Simulation summary

Al in No. 225, H at a vacancy trap site, nearest neighbors of H: 3 Al by r²SCAN → vibrational energy ħω of H in the fixed host (lowest of three modes) 99 meV, vibrational energy ħω of H in the fixed host (middle of three modes) 118 meV, vibrational energy ħω of H in the fixed host (highest of three modes) 118 meV
InGaZnO4 quenched into the amorphous state at 3 K ps⁻¹, O atom (bonded to 1 In and 2 Ga; 3.52 Å from the defect) at an O vacancy holding one H (charge -1; as H on metal; the missing O was bonded to 2 In and 1 Zn; nearest metals Zn at 1.4 Å, Ga at 1.5 Å, In at 2.4 Å, Zn at 2.9 Å and Zn at 3.5 Å) by LAK on r2SCAN geometries (remark: such values missed their lab check; a learned potential made the glass; metals trap two of the electrons, and in HSE06 such forms are almost never as stable as charge +1) → quadrupole coupling C_Q of ¹⁷O 5.48 MHz